DFT results

Task: estimate the r2SCAN result for 2 F at a regular As–As bond near the interface of Al2O3 on In0.5Ga0.5As(001) with an As-terminated surface (1.2 Å beneath the top (001) surface of In0.5Ga0.5As, As-terminated, in contact with Al2O3, interface 1) (remark: one site in one model; a metastable level in HSE06; the passivant doesn't stay bonded at the defect; the defect moves or rebonds away from this site; includes a wider rearrangement of the stack; the same calculation in HSE06 missed its lab check).
Answer: defect transition level (-1/-2) above E_V of In0.5Ga0.5As 0.17 eV